Computed values

Formula, Space group, Case, Method, Remark, Result
Y6Rh5Pd, Cmmm, "(010) slab, 21.5 Å thick", DFT (PBEsol), -, surface energy 1.4 J/m^2
Ti5In2Sb, I4/mmm, "neutral antimony-on-indium antisite (SbIn), 32 atoms per supercell, pure elements as reference", HSE06 hybrid DFT, doubtful: it includes the strain energy of another functional's geometry, E_f -0.4 eV
Li2TeI6, -, "neutral lithium-on-tellurium antisite (LiTe) in a sheet, 63-atom supercell", DFT (PBEsol), -, net μ_spin per cell 3 μ_B; highest spin moment of any atom 0.283 μ_B
Zr8Bi, I4/mmm, "(001) slab, 8.4 Å thick", SOGGA, -, work function φ 3.6 eV
Ag2Cu3, P4/mmm, -, DFT-LDA, doubtful: it includes the strain energy of another functional's geometry, ΔEf 0.1 eV atom⁻¹
MgAl2GeO6, C2/c, -, HSE06 hybrid DFT, -, unit cell dimension a 8.758 Å; cell parameter along the b axis 10.21 Å; c 5.542 Å
La2Au4CuGa3, P-4m2, -, HSE06 hybrid DFT, -, incompressibility 97 GPa
stannite Cu2CdSnSe4, I-42m, "Si substituting for Se, 1 in 16", SevenNet-0 (machine-learned potential), -, energy of substitution 1.8 eV